compound  space group  theory  remark  highest zone-center phonon [cm-1]
rhombohedral MgYPd4Sn2 intermetallic  #166  MACE-MPA-0 (machine-learned potential)  without LO-TO splitting  252
Hf3Mn2Fe  P4/mmm  PBEsol  without LO-TO splitting  229
monoclinic Ag3Zn3Ga2 intermetallic  #12  PET-OMAD-S (machine-learned potential)  doubtful: it relaxed to a cell whose proportions differ from the given one's by over 8%; without LO-TO splitting  203
rhombohedral In5Sn intermetallic  #155  SevenNet-l3i5 (machine-learned potential)  doubtful: it relaxed to a cell whose proportions differ from the given one's by over 8%; without LO-TO splitting  72